{"formula": "C₁₄H₁₂N₂Se₄", "sg": "P1̄, No. 2", "case": "pressurized to 2 GPa", "xc": "TASK", "hole conductivity effective mass (directional harmonic mean) [m₀]": 2.904}